Q: What does DFT (PBEsol) give for Pd₄Co₅Ni (P-6m2)?
A: The energy of formation is 0.08 eV per atom.

Task: estimate the DFT-LDA result for HfTiV₂Ge₂ (Cmmm) (remark: doubtful: it includes the strain energy of another functional's geometry).
Answer: energy of formation -0.62 eV per atom

Q: What does HSE06 hybrid DFT give for Ca3MgZn2N2Bi2 (Pm) (remark: doubtful: it includes the strain energy of another functional's geometry)?
A: The energy of formation is -0.57 eV per atom.

Q: What does MS1 give for HfZr2NbS8 (C222)?
A: The energy of formation is -1.31 eV per atom.

Task: estimate the optB88-vdW result for IrPtNi4Al6 (I4mm).
Answer: energy of formation -0.75 eV per atom

Task: estimate the DFT (PBEsol) result for BaGd2NiO5 (Immm).
Answer: energy of formation -2.77 eV per atom

Task: estimate the DFT-LDA result for Pt₄ZrSTe₉ (Cm) (remark: doubtful: it includes the strain energy of another functional's geometry).
Answer: energy of formation -0.43 eV per atom

Q: What does HSE06 hybrid DFT give for CaLaFe₄Ge₄ (P4/mmm) (remark: doubtful: the cell isn't fully relaxed)?
A: The energy of formation is -0.35 eV per atom.

Task: estimate the RPA@r2SCAN result for CoIn2 (Fm-3m).
Answer: energy of formation 0.09 eV per atom

Task: estimate the DFT-LDA result for Ni₂CoCuSn₄ (P-3m1) (remark: doubtful: it includes the strain energy of another functional's geometry).
Answer: energy of formation -0.20 eV per atom

Task: estimate the DFT-LDA result for PbCd2ZnSe4 (P1) (remark: doubtful: it includes the strain energy of another functional's geometry).
Answer: energy of formation -0.45 eV per atom

Task: estimate the DFT (PBEsol) result for Mn5P3 (I4/mcm).
Answer: energy of formation -0.47 eV per atom